Calculated properties

1. 3C-silicon carbide, Pt atom occupying a Si lattice site ($\mathrm{Pt_{Si}}$), charge +2, no free-carrier scattering, 1e20 defects/cm³: HSE06 (partly with r2SCAN force constants) + T-matrix and Boltzmann transport (remark: the same calculation in r2SCAN missed its lab check on dopants that give free carriers; the defect's scattering is probably a little low; from a small supercell, whose images affect the defect strongly) relative lowering of the 300 K lattice thermal conductivity 68 %, increase in inverse thermal conductivity at 300 K 4.0 m K/kW